{"compound": "HgZn2Al3 intermetallic", "space_group": "P-3m1", "method": "r²SCAN", "net magnetic moment μ [μB per atom]": 0.00}
{"compound": "Sc7Ti4N12", "space_group": "C2/m", "method": "r²SCAN", "net magnetic moment μ [μB per atom]": 0.00}
{"compound": "cesium thallium bromide CsTl3Br4", "space_group": "Pm-3m", "method": "r²SCAN+rVV10", "net magnetic moment μ [μB per atom]": 0.00}
{"compound": "AlBP2", "space_group": "I-42d", "method": "r²SCAN+rVV10", "net magnetic moment μ [μB per atom]": 0.00}
{"compound": "barium calcium magnesium telluride BaCaMgTe3", "space_group": "Pnma", "method": "r²SCAN", "net magnetic moment μ [μB per atom]": 0.00}
{"compound": "K2Cu3Se3", "space_group": "Cmcm", "method": "r²SCAN+rVV10", "net magnetic moment μ [μB per atom]": 0.00}
{"compound": "magnesium rhenium hydride Mg5Re2H12", "space_group": "R-3m", "method": "r²SCAN", "net magnetic moment μ [μB per atom]": 0.00}
{"compound": "defect chalcopyrite Ga2MgSe4", "method": "r²SCAN+rVV10", "net magnetic moment μ [μB per atom]": 0.00}
{"compound": "CaNbPd6 intermetallic", "space_group": "Fm-3m", "method": "GGA-PBEsol", "net magnetic moment μ [μB per atom]": 0.00}
{"compound": "MoVCaSrO6", "space_group": "C2/c", "method": "r²SCAN", "net magnetic moment μ [μB per atom]": 0.00}
{"compound": "platinum indium antimonide Pt3In2Sb", "space_group": "Cmcm", "method": "r²SCAN+rVV10", "net magnetic moment μ [μB per atom]": 0.00}
{"compound": "indium bismuth telluride In2BiTe", "space_group": "P4/mmm", "method": "r²SCAN+rVV10", "net magnetic moment μ [μB per atom]": 0.00}
{"compound": "calcium indium telluride CaIn4Te3", "space_group": "I4/mcm", "method": "HSEsol", "net magnetic moment μ [μB per atom]": 0.00}
{"compound": "zirconium cobalt copper germanide Zr2CoCuGe2", "space_group": "I-42d", "method": "r²SCAN", "net magnetic moment μ [μB per atom]": 0.00}
{"compound": "SnK2TeO6", "space_group": "R3", "method": "HSE", "net magnetic moment μ [μB per atom]": 0.00}
{"compound": "rubidium barium tin iodide Rb12BaSn5I12", "space_group": "P3m1", "method": "r²SCAN", "net magnetic moment μ [μB per atom]": 0.00}
{"compound": "Ba3Hf4Ta4O21", "space_group": "P3c1", "method": "r²SCAN", "net magnetic moment μ [μB per atom]": 0.00}
{"compound": "barium lead titanium oxide BaPbTi2O6", "space_group": "I4mm", "method": "r²SCAN", "net magnetic moment μ [μB per atom]": 0.00}
{"compound": "TaTiAgBaO6", "space_group": "F-43m", "method": "HSE", "net magnetic moment μ [μB per atom]": 0.00}
{"compound": "nickel beryllium germanide Ni7BeGe4", "space_group": "Pm", "method": "r²SCAN", "net magnetic moment μ [μB per atom]": 0.00}
{"compound": "Bi2O2ICl2", "space_group": "P-1", "method": "r²SCAN+rVV10", "net magnetic moment μ [μB per atom]": 0.00}
{"compound": "vanadium iron silicide VFeSi4", "space_group": "P6222", "method": "r²SCAN", "net magnetic moment μ [μB per atom]": 0.17}
{"compound": "mercury selenide HgSe", "space_group": "C2/c", "method": "r²SCAN+D4", "net magnetic moment μ [μB per atom]": 0.00}
{"compound": "LiNaB2C2", "space_group": "P-6m2", "method": "r²SCAN", "net magnetic moment μ [μB per atom]": 0.00}